Calculated properties

Task: estimate the DFT (r2SCAN) result for a Si dangling bond (backed by three Si, a centre of the Pb family) with added OH near the interface of SiO2 on a Si(001) substrate (model #3) (0.9 Å into the Si from interface 1) (remark: one site in one model; shallow levels aren't counted; a lower structure may be missing; includes a wider rearrangement of the stack).
Answer: defect charge stable across the Si bandgap 0.00 e